DFT results

PET-OMAD-S (machine-learned potential) run on TaGa2Al (I4/mmm) finished: stiffness matrix element C44 = 72.38 GPa, Poisson's ratio (Voigt–Reuss–Hill average) = 0.286, polycrystalline longitudinal sound velocity = 4.830 km s⁻¹, v_t (polycrystal) = 2.642 km s⁻¹, Debye temperature (elastic) = 353.0 K
r2SCAN run on Al3NP2 (P3m1), P(Al) (q = 0) (site 2 of 6), 36-atom supercell finished: calculated largest gap near E_F = 0.614 eV, calculated occupied-unoccupied gap = 0.614 eV
r2SCAN+SOC run on Hf3CoSi3 (C2/m), As(Si) (next to 3 Co, 5 Hf and 1 Si), site fraction 1/18 finished: D(E) averaged from about 0.4 eV below to about 0.4 eV above E_F = 0.471 states/eV per atom
PET-OMat-S (machine-learned potential) run on Rh3NiB2 (C2/m) finished: G_H = 58.12 GPa, Young's modulus (Voigt–Reuss–Hill average) = 159.8 GPa, Poisson's ratio (Voigt–Reuss–Hill average) = 0.374, polycrystalline longitudinal sound velocity = 5.551 km s⁻¹, v_t (polycrystal) = 2.486 km s⁻¹, Debye temperature (elastic) = 370.5 K
PBEsol run on Y6IrO12 (R-3) finished: highest spin magnetic moment among all atomic sites = 1.306 Bohr magnetons
MACE-MPA-0 (machine-learned potential) run on VWCr2(110) (Fm-3m), 4.2 Å thick layer finished: specific surface energy = 2.73 J/m^2
HSE06 run on Cu2CdSiS4 (Pmn21), Ta(Cu), site fraction 1/8 (remark: doubtful: the moment doesn't fit the electron count, so bands are partly filled on this k-mesh) finished: calculated largest gap near E_F = 1.363 eV, calculated occupied-unoccupied gap = 0.000 eV, net magnetic moment of the simulation cell (spin only) = 1.75 Bohr magnetons, highest spin magnetic moment among all atomic sites = 0.742 Bohr magnetons; vs lab value: undoped Cu2CdSiS4 (orthorhombic, Pmn21): band gap 2.45 eV
r2SCAN run on Fe2RhPd (P4/mmm), neutral Pd vacancy, 32-atom cell finished: mean radial displacement of the defect's first coordination shell (positive outward) = -0.030 Å, maximum change in position of a host atom = 0.038 Å
PBEsol run on ordered Mg0.2Hg0.8Te(010) (R3m), 4.6 Å thick layer finished: IP = 5.15 eV
HISS run on YGe2NbO6(010) (Amm2), 6.2 Å thick layer finished: electron affinity χ = 2.95 eV
optPBE-vdW run on TiAl3 (I4/mmm), Nb substituting for Ti (site 2 of 2), 25% Nb finished: D(E) averaged from about 0.4 eV below to about 0.4 eV above E_F = 0.333 states/eV per atom
HSE06 run on ilmenite-type LiNbO3 (R-3), S(O), site fraction 1/24 (remark: doubtful: the cell isn't fully relaxed) finished: calculated largest gap near E_F = 4.136 eV, calculated occupied-unoccupied gap = 4.136 eV; vs lab value: undoped LiNbO3 (R3c): band gap 4.19 eV (ultraviolet reflectivity)
PBEsol run on RbAgH2Br4 (I222), (010) surface, 4.0 Å film finished: electron affinity χ = 2.46 eV
PBEsol run on V3Ru2Fe2, film with its surfaces parallel to the (0001) planes, about 12 Å thick, orientation given in the ordered crystal's axes, with nickel in place of the outermost iron finished: magnetic moment = 0.09 μ_B/atom
DD-r2SCANH run on In2AlP3 (C222), neutral P vacancy (next to 1 Al and 3 In), 24-atom cell finished: calculated occupied-unoccupied gap = 0.000 eV
r2SCAN run on SrRuSn3(100) (I4mm), 7.2 Å thick layer finished: mean nearest-neighbor separation = 2.767 Å, geometric slab thickness excluding atomic radii = 5.223 Å, shortest interatomic distance = 2.548 Å